{"compound": "Cr3CN", "space_group": "Cmcm", "system": "O substituting for N, 1 in 6", "method": "DFT-PBEsol", "remark": "doubtful: the cell isn't fully relaxed", "density of states within about 0.4 eV of the Fermi energy [states/eV per atom]": 0.800}